First-principles data

Crystal; Space group; System; Functional; Remark; Result
PtP₂O₆; Pmna; nitrogen-on-oxygen substitution (N(O)), on the 4g position, fractional coordinates 0.25, 0.35, 0.25; HSE06 hybrid DFT; further charges may be stable; "transition level above valence band (0/-1) 0.61 eV; transition level below conduction band (0/-1) 3.78 eV"
NiSrF₆; R3̄m; sodium-on-strontium substitution (Na(Sr)), in the growth limit that most favours this defect; r2SCAN with HSE06 band edges; further charges may be stable; formation energy with Fermi level in mid gap 1.63 eV